Calculated properties

r2SCAN on HSE06 geometries run on 4H-SiC (space group P63mc), S on C's site next to a vacancy of Si, 4H polytype, charge -1, spin 1/2, on the hexagonal site of C and the quasi-cubic site of Si, about C1 symmetry, nucleus: C with 4 Si at 1.88 to 1.90 Å, 2.9 Å from the atom with the most spin finished: Voronoi spin population of the atom = 0.040 electrons
DD-PBE0 on HSE06 geometries run on monoclinic HfO₂ (space group P2₁/c), Nb on the Hf site neighboring a F interstitial (Nb_Hf–Fᵢ), charge -1, spin 1/2, about C1 symmetry, nucleus: Hf with 7 O at 2.04 to 2.26 Å, 3.44 Å from the atom with the most spin finished: Voronoi spin population of the atom = 0.004 electrons
PBEsol on HSE06 geometries run on C-type Y₂O₃, Al on the Y site neighboring Al on the Y site (Al_Y–Al_Y), charge +1, spin 1/2, on the Y site with 6 O at a mean 2.28 Å and the Y site with 6 O at a mean 2.28 Å, about C1 symmetry, nucleus: Y with 6 O at 2.21 to 2.50 Å, 2.5 Å from the atom with the most spin, mean of 2 alike (remark: a lower, rearranged state exists) finished: Voronoi spin population of the atom = -0.005 electrons
DD-PBE0 on HSE06 geometries run on ordered Hf₀.₅Zr₀.₅O₂ (space group Pc), Ta on the Hf site neighboring a vacant O site (Ta_Hf–Vac_O), polar orthorhombic phase, Hf and Zr in alternate (001) planes, charge -2, spin 1/2, on the O site with 1 Hf and 2 Zr at a mean 2.11 Å, about C1 symmetry, nucleus: Hf with 7 O at 2.05 to 2.27 Å, 3.45 Å from the atom with the most spin finished: Voronoi spin population of the atom = 0.001 electrons
DD-PBE0 on HSE06 geometries run on alpha-Al₂O₃ (space group R3̄c), Mg on the Al site neighboring Zr on the Al site (Mg_Al–Zr_Al), charge +1, spin 1/2, about C1 symmetry, nucleus: Al with 6 O at 1.85 to 1.95 Å, 3.28 Å from the atom with the most spin finished: Voronoi spin population of the atom = -0.001 electrons
PBEsol on HSE06 geometries run on diamond cubic Si, substitutional Au dopant neighboring a substitutional Se dopant (Au_Si–Se_Si), charge +1, spin 1, about C3v symmetry, nucleus: Si with 4 Si at 2.33 to 2.36 Å, 3.74 Å from the atom with the most spin, mean of 3 alike (remark: the ground state is unsure) finished: Voronoi spin population of the atom = 0.011 electrons
DD-PBE0 on HSE06 geometries run on zinc-blende Si₀.₅Ge₀.₅, Hg on the Si site (Hg_Si), an ordered alloy, charge 0, spin 1, about C3v symmetry, nucleus: Ge with 3 Si at 2.36 to 2.39 Å and 1 Hg at 2.59 Å, with the most spin, mean of 3 alike (remark: the ground state is unsure) finished: Voronoi spin population of the atom = 0.197 electrons
DD-PBE0 on HSE06 geometries run on zinc-blende GaAs, O on the As site neighboring Si on the Ga site (O_As–Si_Ga), charge -1, spin 1/2, about Cs symmetry, nucleus: Ga with 4 As at 2.46 to 2.48 Å, 4.48 Å from the atom with the most spin, mean of 2 alike (remark: this charge is never the stable one) finished: Voronoi spin population of the atom = 0.028 electrons
r2SCAN on HSE06 geometries run on wurtzite AlN, Zr on the Al site neighboring a vacant N site (Zr_Al–Vac_N), charge 0, spin 1, about Cs symmetry, nucleus: Al with 4 N at 1.88 to 1.90 Å, 3.31 Å from the atom with the most spin, mean of 2 alike finished: Voronoi spin population of the atom = 0.003 electrons
r2SCAN on HSE06 geometries run on rutile (TiO₂), F on the O site neighboring Mg on the Ti site (F_O–Mg_Ti), charge 0, spin 1/2, about C1 symmetry, nucleus: F with 1 Mg at 2.01 Å and 2 Ti at 2.09 to 2.11 Å, part of the defect, 2.6 Å from the atom with the most spin (remark: this charge is never the stable one) finished: Voronoi spin population of the atom = -0.001 electrons
DD-PBE0 on HSE06 geometries run on hexagonal La2O3 (space group P-3m1), Ge on La's site, charge -2, spin 1/2, about C1 symmetry, nucleus: La with 7 O at 2.34 to 2.81 Å, 3.89 Å from the atom with the most spin (remark: this charge is never the stable one) finished: Voronoi spin population of the atom = 0.005 electrons
PBEsol on HSE06 geometries run on monoclinic ZrO₂ (space group P2₁/c), Ga on the Zr site neighboring Ta on the Zr site (Ga_Zr–Ta_Zr), charge -1, spin 1/2, about C1 symmetry, nucleus: Zr with 7 O at 2.04 to 2.28 Å, 3.42 Å from the atom with the most spin finished: Voronoi spin population of the atom = 0.007 electrons
PBEsol on HSE06 geometries run on diamond-cubic Ge (space group Fd-3m), Sb on Ge's site next to a vacancy of Ge, at the measured lattice, charge -2, spin 1/2, about Cs symmetry, nucleus: Ge with 3 Ge at 2.48 to 2.53 Å, with the most spin, mean of 2 alike (remark: probably depends on the cell's size) finished: Voronoi spin population of the atom = 0.106 electrons
HSE06 run on rutile SnO₂, Rh on the Sn site (Rh_Sn), charge 0, spin 1/2, about D2h symmetry, nucleus: Sn with 6 O at 2.06 to 2.07 Å, 3.7 Å from the atom with the most spin, mean of 4 alike finished: Voronoi spin population of the atom = 0.000 electrons
r2SCAN on HSE06 geometries run on β-Si₃N₄, Ag on the Si site (Ag_Si), charge -1, spin 1, about Cs symmetry, nucleus: Si with 4 N at 1.64 to 1.75 Å, 3.0 Å from the atom with the most spin, mean of 2 alike finished: Voronoi spin population of the atom = 0.000 electrons
DD-PBE0 on HSE06 geometries run on alpha-quartz SiO2 (space group P3221), Hg on Si's site, charge +1, spin 3/2, about C1 symmetry, nucleus: Hg with 2 O at 1.93 to 1.98 Å, part of the defect, 2.49 Å from the atom with the most spin (remark: a lower, rearranged state exists; the ground state is unsure) finished: Voronoi spin population of the atom = 0.058 electrons
PBEsol on HSE06 geometries run on 3C-GaP, N on the P site neighboring S on the P site (N_P–S_P), charge 0, spin 1/2, about Cs symmetry, nucleus: Ga with 4 P at 2.36 to 2.37 Å, 7.33 Å from the atom with the most spin (remark: this charge is never the stable one) finished: Voronoi spin population of the atom = 0.015 electrons
HSE06 run on HfSiO4 (space group I41/amd), Al on Si's site next to Ti on Hf's site, charge 0, spin 1/2, about Cs symmetry, nucleus: Al with 4 O at 1.70 to 1.83 Å, part of the defect, 1.83 Å from the atom with the most spin finished: Voronoi spin population of the atom = -0.004 electrons, s contribution to the site's PAW-sphere spin magnetisation = -0.002 electrons, p contribution to the site's PAW-sphere spin magnetisation = -0.005 electrons, d contribution to the site's PAW-sphere spin magnetisation = 0.001 electrons
r2SCAN on HSE06 geometries run on ZB InP, In-on-P antisite defect (In_P), charge +2, spin 1, about C3v symmetry, nucleus: In with 4 In at 2.85 to 3.34 Å, part of the defect and with the most spin (remark: the ground state is unsure) finished: Voronoi spin population of the atom = 0.617 electrons
r2SCAN on HSE06 geometries run on tetragonal GeO₂, Si on the Ge site neighboring a vacant O site (Si_Ge–Vac_O), charge +1, spin 1/2, about C2v symmetry, nucleus: Si with 5 O at 1.67 to 1.76 Å, part of the defect, 3.76 Å from the atom with the most spin (remark: this charge is never the stable one) finished: Voronoi spin population of the atom = 0.026 electrons
DD-PBE0 on HSE06 geometries run on β-Ga₂O₃ (space group C2/m), Mn on the Ga site (Mn_Ga), charge -1, spin 5/2, on the Ga site with 6 O at a mean 2.00 Å, about Cs symmetry, nucleus: Mn with 6 O at 2.06 to 2.25 Å, part of the defect and with the most spin finished: Voronoi spin population of the atom = 4.630 electrons
HSE06 run on wurtzite GaN, Mn on the Ga site neighboring P on the N site (Mn_Ga–P_N), charge +2, spin 1, about C3v symmetry, nucleus: Mn with 3 N at 1.80 Å and 1 P at 2.16 Å, part of the defect and with the most spin finished: Voronoi spin population of the atom = 2.360 electrons, s contribution to the site's PAW-sphere spin magnetisation = 0.020 electrons, p contribution to the site's PAW-sphere spin magnetisation = -0.008 electrons, d contribution to the site's PAW-sphere spin magnetisation = 2.309 electrons